Computed values

| crystal | symmetry | case | theory | remark | average DOS within approximately ±0.2 eV of the Fermi level [states/eV per atom] |
|---|---|---|---|---|---|
| trigonal AsGa$_{3}$Sb$_{2}$(11$\bar{2}$0) surface | P3m1, #156 | thickness t = 6.3 Å | PBEsol | doubtful | 0.068 |